DFT results

## TiFe₃Al₂ (P4/mmm)
EAM (force field) results
remark: without LO-TO splitting
highest-frequency Γ mode without LO–TO splitting: 269 cm^-1

## Ba₂SeH₂ (P3̄m1)
PET-OMat-S (machine-learned potential) results
remark: without LO-TO splitting
highest-frequency Γ mode without LO–TO splitting: 722 cm^-1